Simulation summary

| compound | space group | case | method | result | observed |
|---|---|---|---|---|---|
| Cu2Cd2N | P4/mmm | - | DFT-PBE | density ρ 7.482 g cm⁻³; average nearest-neighbor distance 2.257 Å; a 3.908 Å; cell length c 5.317 Å; ⟨dNN⟩ (Cu site, 2-fold coordination) 1.954 Å | - |
| NiAl | R-3m, no. 166 | - | DFT-PBE | density ρ 5.643 g cm⁻³; average nearest-neighbor distance 2.508 Å; a 2.732 Å; cell length c 11.70 Å; d_min(Ni–any atom) 2.508 Å | NiAl (Pm-3m): density = 5.86 g/cm³ |
| Ge2ScSb3Se8 | C222, no. 21 | - | DFT-PBEsol | density ρ 5.692 g cm⁻³; average nearest-neighbor distance 2.735 Å; a 7.907 Å; unit-cell edge length b 11.07 Å; cell length c 7.916 Å; ⟨dNN⟩ (Sc site, 6-fold coordination) 2.709 Å | - |
| spinel CdCr2S4 | Fd-3m | - | DFT-PBE | density ρ 4.188 g cm⁻³; average nearest-neighbor distance 2.436 Å; a 10.30 Å; ⟨dNN⟩ (Cd site, 4-fold coordination) 2.514 Å | density = 4.23 g/cm³ (spinel), a = 10.21 Å (spinel) |
| PtSn4 | P4/nbm | - | DFT-PBEsol | density ρ 9.487 g cm⁻³; average nearest-neighbor distance 2.798 Å; a 6.470 Å; cell length c 5.603 Å; ⟨dNN⟩ (Sn site, 13-fold coordination) 3.296 Å | - |
| K2WCl6 | Fm-3m | -0.5% biaxial strain in the (001) plane | DFT (r2SCAN) | density ρ 3.392 g cm⁻³; average nearest-neighbor distance 2.606 Å; shortest Cl nearest-neighbour distance 2.366 Å; maximum distance from Cl to its first-shell neighbors 2.371 Å; out-of-plane strain ε⊥ for the (001) orientation 0.581 % | - |
| Pb2RuNbO6 | I4/m, no. 87 | - | DFT-PBEsol | density ρ 9.317 g cm⁻³; average nearest-neighbor distance 2.124 Å; a 5.608 Å; cell length c 7.984 Å; ⟨dNN⟩ (Nb site, 6-fold coordination) 1.988 Å | - |
| VNbC2 | R-3m | - | DFT-PBEsol | density ρ 7.021 g cm⁻³; average nearest-neighbor distance 2.129 Å; a 3.051 Å; cell length c 14.77 Å; ⟨dNN⟩ (V site, 6-fold coordination) 2.109 Å | - |